First-principles data

Compound  Symmetry  Method  Remark  ΔE_mix vs. I4/mmm RuCu4Au4 and I4/mmm RuCo4Cu4 [meV/atom]
RuCoCu4Au3  Imm2  DFT (PBEsol)  doubtful: the cell and its end members may not have kept one structure  23.40